Simulation summary

dried amorphous SiO2 substrate with exposed, strained silicon sites and 1.4 × 10¹⁴ free OH groups per cm², C atom (bonded to 3 H and C; C-C 1.48 Å) of intact adsorbed acetone, coverage 0.69 × 10¹⁴ cm⁻²
functional: r²SCAN on r²SCAN+rVV10 geometries
remark: one small patch, and a learned potential made the glass; the surface is metastable, as it has a lower form; at best metastable, as a reacted form is lower
Bader charge of C (ground state): 0.07 e